With r2SCAN with hybrid band edges, we obtain for a gallium nitride channel with an amorphous Si0.6Dy0.4O1.54N0.17 dielectric (remark: a learned potential made the glass; this method failed a lab check: barrier for electrons; 4f levels left out) an electron barrier of 2.961 eV. With HSE06 + SOC, we obtain for Al0.1875Ga0.8125As0.8125P0.1875/ZnSe on Ge(110) (remark: this method failed a lab check: barrier for electrons) an electron barrier from the first layer into the second of -0.167 eV.